Simulation summary

Q: What does PBEsol give for N substituting for O (next to 2 Si) in V2Si2O7 (Fd-3m) (1 in 28)?
A: The net spin moment of the cell is 15 μB and the largest spin moment on one atom is 1.645 μB.

Task: estimate the r²SCAN+D4 result for an As dopant on a S site in rhombohedral LiLuS2 (R-3m, #166) (1 in 14).
Answer: net spin moment of the cell 1 μB and largest spin moment on one atom 0.465 μB

Q: What does PBEsol give for a neutral Si vacancy (site 1 of 3) in TiSi3O8 (Pmmm) (36-atom cell) (remark: doubtful: the moment doesn't fit the electron count, so bands are partly filled on this k-mesh)?
A: The net spin moment of the cell is 3.184 μB and the largest spin moment on one atom is 0.375 μB.

Task: estimate the AK13 result for a Li dopant on a Ge site in tetragonal HfGeO4 (I4_1/a, #88) (1 in 8).
Answer: net spin moment of the cell 3 μB and largest spin moment on one atom 0.493 μB